Computed values

| crystal | symmetry | system | functional | remark | result |
|---|---|---|---|---|---|
| tetragonal SnLaMg2Ge (100) surface | No. 107 | 11.0 Å film | DFT-LDA | - | work function 3.9 eV |
| Y2PtSi | Amm2 | (010) surface, 4.0 Å film | HSE12+SOC | doubtful: this k-mesh is coarse for a metal | ionization energy 2.2 eV |
| tetragonal PtRh2Sc | No. 123 | Zr_{Sc} defect, 1 in 8 | HSE | - | density of states within about 0.4 eV of the Fermi level 0.584 states/eV per atom |
| Pt3TeS4Se | - | P_{S} defect (site 1 of 2) in a sheet, 1 in 16 | GGA-PBEsol | doubtful | work function 5.0 eV |